DFT results

* a-Al2O3 with a surface OH coverage of 7.2 per nm², reaction [C6H5S]* + Mo(CO)6 → [C6H5S]Mo(CO)5* + CO at a full inhibitor layer of benzenethiol (bound by PhSH + OH* → C6H5S* + H2O; 2.7 per nm²), 1.11 nm² of surface per supercell: r2SCAN+rVV10 (remark: not checked against measurements; from a constrained structure, not a true saddle; one patch of a glass that a learned potential made; the slab has a lower form) transition-state energy (relative to the separated reactants) 0.45 eV, activation barrier (from the adsorbed state) 1.32 eV